Q: What does HSEsol give for neutral Sc on the Pd site (next to 3 In and 6 Sc) in In4 Pd2 Sc3 (No. 174) (27-atom cell)?
A: The density of states within about 0.4 eV of the Fermi level is 0.373 states/eV per atom.

Q: What does hybrid DFT (HSE06) give for As1 P1 Sb2 Zr4 (No. 164) (remark: doubtful: it includes the strain energy of another functional's geometry)?
A: The formation energy is -1.24 eV per atom.

Q: What does r²SCAN+SOC give for a neutral Cu monovacancy in Cu1 Ga2 Sc2 (No. 127) (30-atom cell, from the pure elements) (remark: doubtful: it includes the strain energy of another functional's geometry)?
A: The formation energy is 1.58 eV.

Task: estimate the DFT-PBEsol result for a substitutional Zn impurity at the Ru site in CsCl-type TiRu (1 in 16).
Answer: density of states within about 0.4 eV of the Fermi level 0.357 states/eV per atom

Q: What does hybrid DFT (HSE06) give for a substitutional Rh impurity at the Ag site in delafossite AgInO2 (1 in 7) (remark: doubtful: it includes the strain energy of another functional's geometry)?
A: The substitution energy is 0.92 eV.

Q: What does DFT (r2SCAN) give for ordered Mg0.5Zn0.5Ni2 (No. 216)?
A: The lattice constant a is 6.645 Å.

Task: estimate the DD-PBE0 result for MgZnHfO4 (Imma).
Answer: calculated widest gap near the Fermi level 5.976 eV and calculated gap between filled and empty levels 5.976 eV

Task: estimate the SCAN+rVV10 result for LiAl3In2S4Se4 (P-4).
Answer: hole mass (harmonic mean over directions) 1.419 m_e